DFT results

compound	system	method	remark	change in ionization potential relative to the bare film (from the bulk VBM, averaged over both surfaces) [eV]
unsupported (100) nanosheet comprising 6 cationic layers of antipolar Pbca-ZrO2	Miller indices referred to a 10.1 × 5.3 × 5.1 Å cell, 2 HCl adsorbed per 27 Å² surface cell on each side	r2SCAN+rVV10	not checked against measurements; the bare film is only metastable; sensitive to the arrangement of H	1.09
free-standing (101) slab of polar orthorhombic (Pca21) HfO2 with 8 cation layers	c as the polar axis, uptake of 4 H2O per surface in a 36 Å² cell	one-shot HSE06 on r2SCAN+rVV10 orbitals and geometries	not checked against measurements; the bare film is only metastable; it may have no barrier to the lower form; some molecules are loosely bound and turn easily; sensitive to the arrangement of H; only metastable	-0.61